{"compound": "Mo(110) (clean)", "system": "band of the umbrella of CH3 bonded to three Mo (mixed with the antisymmetric deformation of CH3 bonded to three Mo; one mode per cell) at the reacting site after the step NMe2* → NMe* + CH3* (earlier: NMe2 is adsorbed alone), in-plane cell area of 1.1 nm²", "method": "rev-vdW-DF2", "remark": "such values missed their lab check in r2SCAN+rVV10; the product may have lower forms", "wave number (harmonic) [cm⁻¹]": 1218}